[DFT-PBEsol] TaNbIn2Se4 in P-6m2, at 3 GPa: density of states within about 0.4 eV of the Fermi level = 0.350 states/eV per atom
[DFT-PBEsol] 4H-BaRuO3, +3% biaxial strain in the (0001) plane (remark: doubtful): density of states within about 0.4 eV of the Fermi level = 0.631 states/eV per atom
[r2SCAN+rVV10] NbW3S7Se in Pm, -2% biaxial strain in the (001) plane (remark: doubtful: the average over energy may be far from the value at the Fermi level itself, and can even change the other way): density of states within about 0.4 eV of the Fermi level = 0.230 states/eV per atom
[rev-vdW-DF2] CrVAs2Cl2 in P-6m2, on the lattice of CrTaAs2Cl2: density of states within about 0.4 eV of the Fermi level = 0.574 states/eV per atom, spin polarisation near the Fermi level = 27.96 %, largest spin moment on one atom = 0.740 μB
[optB86b-vdW] W6MoN7 in P-6m2, +2% biaxial strain in the (11-20) plane: density of states within about 0.4 eV of the Fermi level = 0.540 states/eV per atom
[DFT-PBEsol] RuCo2NiSi8 in R3m, -4.5% uniaxial strain along [11-20]: density of states within about 0.4 eV of the Fermi level = 0.312 states/eV per atom, energy relative to the unstrained cell = 11.62 meV/atom, uniaxial stress, positive in tension = -5.899 GPa
[rSCAN] WAl4 in Cm, +1% uniaxial strain along [001] (remark: doubtful): density of states within about 0.4 eV of the Fermi level = 0.258 states/eV per atom
[PBE+D3(BJ)] Mo3ReS8 in P-6m2, -3% biaxial strain in the (0001) plane: density of states within about 0.4 eV of the Fermi level = 0.209 states/eV per atom, energy relative to the unstrained cell = 21.98 meV/atom, mean in-plane stress, positive in tension = -7.266 GPa